At the r²SCAN with HSE06 band edges level, iron on the germanium site in Ba2GeO4 (P21/c) (remark: further charges may be stable) shows a no. of unpaired electrons for defect charge +2 of 2, a no. of unpaired electrons for defect charge +1 of 3, a no. of unpaired electrons for defect charge 0 of 4, a no. of unpaired electrons for defect charge -1 of 5 and a no. of unpaired electrons for defect charge -2 of 4. According to r²SCAN with HSE06 band edges, Co on Lu's site in LuBi3O6 (R-3) (site 3a at 0 0 0) (remark: further charges may be stable; Its formation energy is below zero at every Fermi level, so either the crystal takes up this defect in bulk, or a competing phase that would limit it isn't listed) has a no. of unpaired electrons for defect charge +2 of 2, a no. of unpaired electrons for defect charge +1 of 1, a no. of unpaired electrons for defect charge 0 of 0.00, a no. of unpaired electrons for defect charge -1 of 3 and a no. of unpaired electrons for defect charge -2 of 2. According to r²SCAN+rVV10 with HSE06 band edges, a sulfur antisite on the cadmium site in wurtzite CdS (P63mc) has a no. of unpaired electrons for defect charge +2 of 0.00, a no. of unpaired electrons for defect charge +1 of 1, a no. of unpaired electrons for defect charge 0 of 0.00, a no. of unpaired electrons for defect charge -1 of 1 and a no. of unpaired electrons for defect charge -2 of 0.00. At the r²SCAN with HSE06 band edges level, lithium on the calcium site in triclinic CaSi2O5 (atomic position 2i: 0.11, 0.53, 0.21) (remark: further charges may be stable) shows a no. of unpaired electrons for defect charge 0 of 1 and a no. of unpaired electrons for defect charge -1 of 0.00. At the r²SCAN with HSE06 band edges level, a calcium vacancy in diopside-type MgCaGe2O6 shows a no. of unpaired electrons for defect charge -1 of 1 and a no. of unpaired electrons for defect charge -2 of 0.00. According to r²SCAN with HSE06 band edges, calcium on the yttrium site in cubic Y2O3 (at (0, 0, 0), Wyckoff 8a) (remark: further charges may be stable) has a no. of unpaired electrons for defect charge 0 of 1 and a no. of unpaired electrons for defect charge -1 of 0.00. According to r²SCAN with HSE06 band edges, a silicon vacancy in SrSi6N8 (Imm2) (crystallographic site 4d, (x, y, z) = (0, 0.37, 0.49)) has a no. of unpaired electrons for defect charge -4 of 0.00. At the r²SCAN with HSE06 band edges level, chromium on the copper site in Cu3POSe3 (Cm) (Wyckoff position 4b at (0.17, 0.28, 0.59)) shows a no. of unpaired electrons for defect charge +1 of 4 and a no. of unpaired electrons for defect charge 0 of 5. At the r²SCAN with HSE06 band edges level, manganese on the lithium site in Li2B6O9F2 (Cc) (at (0, 0.04, 0), Wyckoff 4a) shows a no. of unpaired electrons for defect charge +2 of 4, a no. of unpaired electrons for defect charge +1 of 5, a no. of unpaired electrons for defect charge -1 of 5 and a no. of unpaired electrons for defect charge -3 of 5. According to r²SCAN with HSE06 band edges, a phosphorus vacancy in MgSiAsP (I212121) (remark: further charges may be stable) has a no. of unpaired electrons for defect charge +3 of 0.00, a no. of unpaired electrons for defect charge +1 of 0.00, a no. of unpaired electrons for defect charge 0 of 1 and a no. of unpaired electrons for defect charge -1 of 0.00. At the r²SCAN with HSE06 band edges level, barium on the cesium site in CdCsP3O9 (Pnma) shows a no. of unpaired electrons for defect charge +1 of 0.00, a no. of unpaired electrons for defect charge 0 of 1 and a no. of unpaired electrons for defect charge -1 of 0.00. At the r²SCAN+rVV10 with HSE06 band edges level, tellurium on the antimony site in ScCuSb2S5 (Cmc21) (at (0, 0.41, 0.19), Wyckoff 4a) shows a no. of unpaired electrons for defect charge +1 of 0.00, a no. of unpaired electrons for defect charge 0 of 1 and a no. of unpaired electrons for defect charge -1 of 0.00. At the r²SCAN with HSE06 band edges level, Sb vacancy in DyPtSb (F-43m) (remark: further charges may be stable) shows a no. of unpaired electrons for defect charge +1 of 0.00 and a no. of unpaired electrons for defect charge 0 of 1. According to r²SCAN+rVV10 with HSE06 band edges, a magnesium antisite on the potassium site in Mg2K2AsP (P4mm) (Wyckoff position 1b at (0.5, 0.5, 0.28)) has a no. of unpaired electrons for defect charge +1 of 0.00, a no. of unpaired electrons for defect charge 0 of 1 and a no. of unpaired electrons for defect charge -1 of 0.00. At the r²SCAN+rVV10 with HSE06 band edges level, nickel on the zinc site in In2ZnTeSe3 (P1) shows a no. of unpaired electrons for defect charge +1 of 3, a no. of unpaired electrons for defect charge 0 of 2 and a no. of unpaired electrons for defect charge -1 of 1. According to r²SCAN with HSE06 band edges, nitrogen on the sulfur site in chalcopyrite InCuS2 (remark: further charges may be stable) has a no. of unpaired electrons for defect charge 0 of 1 and a no. of unpaired electrons for defect charge -1 of 0.00. According to r²SCAN with HSE06 band edges, Ru vacancy in RuAsP (Pmn21) (remark: further charges may be stable) has a no. of unpaired electrons for defect charge 0 of 0.00 and a no. of unpaired electrons for defect charge -1 of 1. At the r²SCAN with HSE06 band edges level, interstitial Si in GeSi3O8 (P3221) (remark: further charges may be stable) shows a no. of unpaired electrons for defect charge +3 of 1, a no. of unpaired electrons for defect charge +2 of 0.00, a no. of unpaired electrons for defect charge +1 of 1 and a no. of unpaired electrons for defect charge 0 of 0.00. At the r²SCAN with HSE06 band edges level, lithium on the zinc site in brannerite-type V2ZnO6 (C2/m) shows a no. of unpaired electrons for defect charge +3 of 2 and a no. of unpaired electrons for defect charge -1 of 0.00. According to r²SCAN+rVV10 with HSE06 band edges, an interstitial copper atom in CsOH·3H2O (P21/c) (remark: further charges may be stable) has a no. of unpaired electrons for defect charge +3 of 0.00, a no. of unpaired electrons for defect charge +2 of 1, a no. of unpaired electrons for defect charge +1 of 0.00 and a no. of unpaired electrons for defect charge -1 of 0.00. At the r²SCAN with HSE06 band edges level, O vacancy in BaPdTeO6 (P312) shows a no. of unpaired electrons for defect charge +2 of 0.00, a no. of unpaired electrons for defect charge +1 of 1, a no. of unpaired electrons for defect charge 0 of 0.00, a no. of unpaired electrons for defect charge -1 of 1 and a no. of unpaired electrons for defect charge -2 of 0.00. According to r²SCAN with HSE06 band edges, niobium on the titanium site in TiMg3SrN4 (I41/a) (remark: further charges may be stable) has a no. of unpaired electrons for defect charge +1 of 0.00 and a no. of unpaired electrons for defect charge 0 of 1. At the r²SCAN with HSE06 band edges level, cobalt on the zinc site in ZnAgPS4 (Pna21) (remark: further charges may be stable) shows a no. of unpaired electrons for defect charge +1 of 4, a no. of unpaired electrons for defect charge 0 of 3 and a no. of unpaired electrons for defect charge -1 of 2. According to r²SCAN with HSE06 band edges, aluminum on the germanium site in Sr3Ge2B6O16 (P-1) (remark: further charges may be stable) has a no. of unpaired electrons for defect charge 0 of 1 and a no. of unpaired electrons for defect charge -1 of 0.00.